Simulation summary

DFT-PBEsol run on tetragonal TaWGeSi3 (space group P4mm), (100) in-plane biaxial strain of +0.8% finished: atomic volume = 14.4 Å³/atom
DFT-r2SCAN run on monoclinic InGaPoSe2 (space group Cc) (remark: without LO-TO splitting) finished: highest Γ-point phonon frequency = 258 cm^-1
PET-MAD-S 1.6 (machine-learned potential) run on LaRuRhAs2 (space group I-4m2) finished: wavenumber of the lowest-lying optical phonon at the Brillouin zone centre (negative if imaginary) = 78.00 cm^-1
PET-OMat-S (machine-learned potential) run on tetragonal ordered CuCd0.5Zn0.5O2 (space group I-42m) finished: atomic volume = 11.5 Å³/atom
HSEsol run on tetragonal LaEuPo2 (space group P4/mmm) finished: magnetization M = 1.76 μB/atom
DFT-PBEsol run on rhombohedral BaPdZn2 (space group R3m) finished: wavenumber of the lowest-lying optical phonon at the Brillouin zone centre (negative if imaginary) = 48.96 cm^-1, phonon-limited basal-plane resistivity at 300 K = 23.61 uOhm cm, c-axis electron-phonon resistivity at 300 K = 59.17 uOhm cm, dimensionless electron–phonon coupling λel-ph = 0.612, electron MFP at 300 K = 4.907 nm
DFT (LDA) run on tetragonal BaPtGa3 (space group I4mm) finished: calculated VBM–CBM gap = 0.00 eV
WC run on TaNiSi (space group F-43m) finished: heat of formation = -0.36 eV/atom
DFT (LDA) run on LaNi2Ga2 (space group I4/mmm), on the lattice of LaAg2Ga2 finished: N(E) within ~0.2 eV of EF = 0.796 states/eV per atom
PET-OMAD-S+D3(BJ) (machine-learned potential) run on monoclinic InGa5Se5S (space group Cm) finished: wavenumber of the lowest-lying optical phonon at the Brillouin zone centre (negative if imaginary) = 48.82 cm^-1
DFT-HSE06 run on triclinic Mg2BeHgZn2Te4S2 (space group P1) (remark: doubtful: it includes the strain energy of another functional's geometry) finished: alloy formation enthalpy from the C2 parent compounds Mg2BeHgZn2Te6 and Mg2BeHgZn2S6 = 13.96 meV/atom
PET-OMat-S (machine-learned potential) run on orthorhombic Ga2Al2In3P7 (space group Imm2) finished: bulk modulus B0 = 70 GPa
DFT-r2SCAN run on LiGaSi (space group P63/mmc) (remark: doubtful: the gap is so narrow that the bands may be inverted) finished: CBM effective mass = 0.11 m₀
PET-OMAD-S (machine-learned potential) run on rhombohedral In2Al3AsBi4 (space group R3m) finished: VRH shear modulus G = 18.59 GPa, Young's modulus E in the Hill approximation = 48.49 GPa, C11 = 66.76 GPa, C12 = 28.62 GPa, C13 = 25.36 GPa, C33 = 80.26 GPa
DFT-PBEsol run on tetragonal AgLiHgSiS4 (space group I-4) finished: directionally averaged hole effective mass (harmonic mean) = 1.314 m₀, VRH shear modulus G = 18.60 GPa, Young's modulus E in the Hill approximation = 50.03 GPa, C11 = 73.24 GPa, C12 = 50.37 GPa
DFT-PBEsol run on hexagonal BaCdOSe (space group P63mc) finished: directionally averaged hole effective mass (harmonic mean) = 0.405 m₀, VRH shear modulus G = 20.65 GPa, Young's modulus E in the Hill approximation = 54.59 GPa, C11 = 88.90 GPa, C12 = 48.62 GPa